First-principles data

1. HfMoAl [Amm2]: r2SCAN volume 18 Å3/atom
2. CaSnO3 [Pnma]: DD-r2SCANH with spin-orbit coupling difference between the lowest direct and fundamental band gaps (E_dir − Eg) in DD-r2SCANH 0.09 eV
3. BaSrAuSi3 [Fmmm, orthorhombic]: r2SCAN total magnetic moment per atom 0.0 μB per atom
4. La2FeGaO6 [P21/c, monoclinic], gap: HSE06, wavelength: 589, thickness: 500: r2SCAN+U with independent particles and HSE06's gap, at 589 nm n at 589 nm (for ħω < direct Eg) 2.20, optical birefringence at λ = 589 nm (provided ħω is below the direct bandgap) 0.032